Computed values

* HfSeS (space group P3m1), temperature: 600, doping: 21: a relaxation time of 10 fs in r2SCAN with spin-orbit coupling peak thermoelectric power factor (PF) for electrons at 600 K with a constant relaxation time of 10 fs 75.7 μW/(cm K²), maximum p-type power factor at 600 K (τ = 10 fs) 22.3 μW/(cm K²)
* BaPdTe (space group P-6m2): a relaxation time of 10 fs in r2SCAN with spin-orbit coupling peak thermoelectric power factor (PF) for electrons at 600 K with a constant relaxation time of 10 fs 47.8 μW/(cm K²), maximum p-type power factor at 600 K (τ = 10 fs) 12.7 μW/(cm K²)
* CsPbBi (space group Imm2): a relaxation time of 10 fs in r2SCAN with spin-orbit coupling peak thermoelectric power factor (PF) for electrons at 600 K with a constant relaxation time of 10 fs 36.7 μW/(cm K²), maximum p-type power factor at 600 K (τ = 10 fs) 33.8 μW/(cm K²)
* NaLi$_{3}$TiSe$_{4}$ (space group P$\bar{4}$3m), temperature: 600, doping: 21: a relaxation time of 10 fs in r2SCAN with spin-orbit coupling peak thermoelectric power factor (PF) for electrons at 600 K with a constant relaxation time of 10 fs 27.2 μW/(cm K²), maximum p-type power factor at 600 K (τ = 10 fs) 32.1 μW/(cm K²)
* Hg2O (space group P21/m), temperature: 600, doping: 20: a relaxation time of 10 fs in r2SCAN with spin-orbit coupling peak thermoelectric power factor (PF) for electrons at 600 K with a constant relaxation time of 10 fs 25.4 μW/(cm K²), maximum p-type power factor at 600 K (τ = 10 fs) 25.2 μW/(cm K²)
* LiMgP (space group P4/nmm), temperature: 600, doping: 20: a relaxation time of 10 fs in r2SCAN with spin-orbit coupling peak thermoelectric power factor (PF) for electrons at 600 K with a constant relaxation time of 10 fs 37.4 μW/(cm K²), maximum p-type power factor at 600 K (τ = 10 fs) 48.8 μW/(cm K²)
* SrMgAsH (space group P3m1), temperature: 600, doping: 20: a relaxation time of 10 fs in r2SCAN with spin-orbit coupling peak thermoelectric power factor (PF) for electrons at 600 K with a constant relaxation time of 10 fs 48.2 μW/(cm K²), maximum p-type power factor at 600 K (τ = 10 fs) 8.5 μW/(cm K²)
* TiSe$_{3}$ (space group Pmmn), temperature: 600, doping: 21: a relaxation time of 10 fs in r2SCAN with spin-orbit coupling peak thermoelectric power factor (PF) for electrons at 600 K with a constant relaxation time of 10 fs 102.3 μW/(cm K²), maximum p-type power factor at 600 K (τ = 10 fs) 19.3 μW/(cm K²)
* PrH$_{3}$ (space group I4/mmm): a relaxation time of 10 fs in r2SCAN with spin-orbit coupling peak thermoelectric power factor (PF) for electrons at 600 K with a constant relaxation time of 10 fs 57.4 μW/(cm K²), maximum p-type power factor at 600 K (τ = 10 fs) 22.6 μW/(cm K²)
* GaGeTe (space group R-3m), temperature: 600, doping: 20: a relaxation time of 10 fs in r2SCAN with spin-orbit coupling peak thermoelectric power factor (PF) for electrons at 600 K with a constant relaxation time of 10 fs 40.5 μW/(cm K²), maximum p-type power factor at 600 K (τ = 10 fs) 8.0 μW/(cm K²)
* stannite Cu$_{2}$CdSiTe$_{4}$, temperature: 600, doping: 20: a relaxation time of 10 fs in r2SCAN peak thermoelectric power factor (PF) for electrons at 600 K with a constant relaxation time of 10 fs 14.2 μW/(cm K²), maximum p-type power factor at 600 K (τ = 10 fs) 40.7 μW/(cm K²)
* SrBeAsH (space group P4/nmm): a relaxation time of 10 fs in r2SCAN with spin-orbit coupling peak thermoelectric power factor (PF) for electrons at 600 K with a constant relaxation time of 10 fs 33.8 μW/(cm K²), maximum p-type power factor at 600 K (τ = 10 fs) 30.2 μW/(cm K²)